- aqueous conversion of [Ta(C3H6NO3)(OH)4] (octahedral, singlet, ligand bound by 1 alcohol O and 1 carboxyl O, protonated at amine N) to [Ta(C3H5NO3)(OH)3] (octahedral, singlet, ligand bound by 1 alcohol O, 1 amine N and 1 carboxyl O), balanced by liquid water; ligand, in any protonation state: L-serinate: PBE0-D3(BJ)/SMD//B3LYP-D4 with no outer waters (remark: not checked against measurements) standard Gibbs energy change (ΔG°, 25 °C) -10.4 kJ/mol
- aqueous conversion of [PbCl3]⁻ (trigonal pyramidal, singlet) to [PbCl3(H2O)]⁻ (seesaw, singlet), water gained or lost referenced to the liquid: r2SCAN-D4/SMD//B3LYP-D4 with no outer waters (remark: not checked against measurements) standard Gibbs energy change (ΔG°, 25 °C) 23.9 kJ/mol